DFT results

B2NP [R3m], (11-20) surface plane, 7.2 Å film; DFT-PBEsol; surface formation energy: 0.72 J m-2